We ran rev-vdW-DF2 on ZrSnTe4 [P2/m] and found that its cell volume per atom is 33.1 Å^3/atom.